Simulation summary

- CuMnS2 (I-42d): DFT (PBE) total magnetic moment per atom 1.00 μ_B/atom
- monoclinic Cs3Ru4P5 (C2/m): r2SCAN meta-GGA ΔH_f -0.68 eV atom⁻¹
- orthorhombic TaNbOs (Cmmm): r2SCAN meta-GGA total magnetic moment per atom 0.00 μ_B/atom
- tetragonal CuMn2NTe (P4/mmm): r2SCAN meta-GGA ρ_calc 7.00 g cm⁻³, decomposition energy ΔE_d (compound minus competing phases) 253 meV/atom, cohesive energy 3.70 eV atom⁻¹, density of states at the Fermi level 0.05 per eV per atom
- Na3VCl6 (P21/c): r²SCAN+rVV10 ΔH_f -1.96 eV atom⁻¹
- triclinic CsC2N3 (P1): HSE06 hybrid DFT theoretical smallest direct gap 3.92 eV
- cubic Cs2NaAu6Bi (Fm-3m): r2SCAN meta-GGA atomic volume 33.3 A^3/atom
- orthorhombic HfMnCo (Imma): r2SCAN meta-GGA ΔH_f -0.29 eV atom⁻¹